First-principles data

Task: estimate the DFT-HSE06 result for ordered AlP₀.₆₂₅Sb₀.₃₇₅ (Amm2).
Answer: longitudinal speed of sound in a polycrystal 6.355 km/s, transverse speed of sound in a polycrystal 3.609 km/s and elastic Debye temperature 417.1 K

Task: estimate the r2SCAN-L result for Ir₃RuO₈ (Immm) (+2% uniaxial strain along [100]).
Answer: density of states within about 0.4 eV of the Fermi level 0.485 states/eV per atom